Calculated properties

beta-Si3N4, vacancy on the Si sublattice neighboring a Ge-for-Si substitution, charge -1, spin 1/2, about C1 symmetry, nucleus: N with 3 Si at 1.73 to 1.75 Å, 2.84 Å from the atom with the most spin by r²SCAN on HSE06 geometries => CQ(¹⁴N) -1.88 MHz, integrated spin magnetization in the atom's Voronoi volume 0.025 electrons